Computed values

According to rev-vdW-DF2, the dissociation of adsorbed H₂ into 2 adsorbed H on Al/Ni-terminated NiAl(110) precovered with N(CH₃)₂ at 4.3 per nm² (slab cell with a surface area of 0.94 nm²) (remark: the barrier may be far too high, as the path may not begin at the reactant's lowest pose) has a H-H distance in the transition state (breaking bond) of 1.12 Å, a magnitude of the transition state's imaginary frequency (rigid slab) of 738 cm-1, a net Bader charge on the adsorbate in the transition state of -0.22 e and a zero-point correction to the forward barrier of 0.01 eV.